Simulation summary

Na6OTe2 in P-3m1; r2SCAN (remark: doubtful); hole effective mass mh* harmonically averaged over directions: 1.063 m_e
BiSeI in P21/m, sheet, 2 layers; r²SCAN+D3(BJ); hole effective mass mh* harmonically averaged over directions: 1.604 m_e
K4As3PH4 in P1; PBEsol (remark: doubtful); hole effective mass mh* harmonically averaged over directions: 1.642 m_e
ScHI2 in Cmcm; LDA; hole effective mass mh* harmonically averaged over directions: 1.043 m_e
Pb4STe3 in P-1; LDA (remark: doubtful); hole effective mass mh* harmonically averaged over directions: 0.083 m_e
SnHfS4 in Imma; r2SCAN; hole effective mass mh* harmonically averaged over directions: 0.738 m_e
Zn3TeSe2 in I212121; EV93 (remark: doubtful); hole effective mass mh* harmonically averaged over directions: 0.413 m_e
Sn2MgO3 in Pmmn, atomically thin sheet, 1-layer; r²SCAN+D3(BJ) (remark: doubtful); hole effective mass mh* harmonically averaged over directions: 4.687 m_e
ScLuC3N6 in R3; HSE12s; hole effective mass mh* harmonically averaged over directions: 1.104 m_e
tin dioxide (SnO2) in I41/amd; r2SCAN (remark: doubtful); hole effective mass mh* harmonically averaged over directions: 3.175 m_e
Mg2Ba2AsPH2 in P31m; mBEEF; hole effective mass mh* harmonically averaged over directions: 0.705 m_e; ΔE_mix vs. P3m1 BaMgAsH and P3m1 BaMgPH: 0.321 meV per atom
Li6S2Se in I4/mmm; LDA; hole effective mass mh* harmonically averaged over directions: 0.697 m_e